DFT results

Formula; Symmetry; Theory; Remark; La s-orbital share of the PDOS at EF [%]; La d contribution to the projected density of states at the Fermi level [%]; La f-orbital share of the projected density of states at the Fermi level [%]; Cu s-orbital share of the PDOS at EF [%]; Cu p-orbital share of the PDOS at EF [%]; Cu d contribution to the projected density of states at the Fermi level [%]
LaCu2Si2; I4/mmm; DFT-r2SCAN; not checked against measurements; 3; 27; 5; 1; 5; 15